Calculated properties

O vacancy decorated with 2 H atoms near the amorphous Al2O3/amorphous InGa3Zn2O8 interface, a-Al2O3 side of interface 1, d = 5.2 Å | r²SCAN (remark: one site in one model; a lower structure may be missing; not checked against measurements) | binding energy of 2 H atoms relative to separate interstitials 4.1 Å into amorphous Al2O3 (positive if bound), Fermi level at the amorphous InGa3Zn2O8 conduction-band edge: 0.69 eV